Computed values

Mg4NiZn (Fmmm), Au substituting for Mg (site 2 of 2), 1 in 16 / r2SCAN meta-GGA / mean density of states in a window of roughly ±0.4 eV centred on E_F 0.393 states/eV per atom
Ge2Si5C (P3m1), neutral Ge_Si defect (site 2 of 5), 32-atom cell / GFN1-xTB (tight binding) / mean density of states in a window of roughly ±0.4 eV centred on E_F 0.166 states/eV per atom
Ti4GeSb7 (Pm) / r2SCAN meta-GGA / mean density of states in a window of roughly ±0.4 eV centred on E_F 0.368 states/eV per atom
ZrPd2Cu (Pmmn), Ti_Zr defect, 1 in 8 / HISS / mean density of states in a window of roughly ±0.4 eV centred on E_F 0.325 states/eV per atom
ScHfN2 (P63/mmc), neutral B_i defect, 32-atom cell / TM / mean density of states in a window of roughly ±0.4 eV centred on E_F 0.234 states/eV per atom
MgZrRhGa (F-43m) / rSCAN / mean density of states in a window of roughly ±0.4 eV centred on E_F 0.417 states/eV per atom
Y4SnN2S (P-6m2), neutral V_N defect, 32-atom cell / DFT-LDA / mean density of states in a window of roughly ±0.4 eV centred on E_F 0.394 states/eV per atom
NiNbP2 (P63/mmc), Ta_Nb defect, 1 in 8 / DFT (PBEsol) / mean density of states in a window of roughly ±0.4 eV centred on E_F 0.395 states/eV per atom